DFT results

crystal	space group	system	functional	lowest zone-center optical phonon frequency (negative if imaginary) [cm⁻¹]
thorutite (thorium titanate)	-	-	SevenNet-l3i5 (machine-learned potential)	99.32
CGe8Pb3	No. 6	-	PET-OMat-S (machine-learned potential)	14.10
LiNiO6Cl	P312	-	GGA-PBE	158.0
O7ScTi2Y	No. 5	-	SevenNet-l3i5 (machine-learned potential)	107.2
4H-carborundum	No. 186	+0.75% biaxial strain parallel to (0001)	MEAM (force field)	147.1
GaInPSb	No. 156	+2% biaxial strain parallel to (0001)	PET-MAD-S 1.6 (machine-learned potential)	48.33
Mo4NbTa	No. 216	-	SevenNet-0 (machine-learned potential)	52.06
copper(I) aluminate (CuAlO2)	No. 166	-	SevenNet-0 (machine-learned potential)	-118.9
C2SiTi	No. 156	-	DFT-LDA	205.8
BNb4PTe2	No. 164	-	SevenNet-l3i5 (machine-learned potential)	54.54
MgZn3O4	P3m1	-	r²SCAN	74.22
AlGaIn2Lu2N6	No. 6	-	MACE-MPA-0+D3(BJ) (machine-learned potential)	85.70
IKO4	No. 216	-	MACE-MPA-0 (machine-learned potential)	-113.3
Y3GaN4	P3m1	at 8 GPa	GGA-PBE	108.1
AlN2Sc	No. 166	+3% strain along [11-20], no Poisson relaxation	r²SCAN	196.2
Cd2SSe	No. 156	+0.75% biaxial strain parallel to (0001)	PBE+D4	30.65
Ge7Sn	No. 156	-	GGA-PBEsol	39.02
N3Ta2Zr	No. 187	-	PET-OMat-S (machine-learned potential)	58.79
HfWO5	Amm2	-	MACE-MPA-0 (machine-learned potential)	-109.8
AlTaS4	I41md	-	SevenNet-0 (machine-learned potential)	-89.56
ZrSiC2	P63mc	-	PET-OMat-S+D3(BJ) (machine-learned potential)	-25.68
ilmenite-type LN	-	-2.4% biaxial strain parallel to (0001)	GGA-PBEsol	171.3
Ga3AlB2N6	Cm	-	MACE-MPA-0 (machine-learned potential)	-176.6
CuZnAlP2	Pmmm	-	MACE-MPA-0 (machine-learned potential)	73.20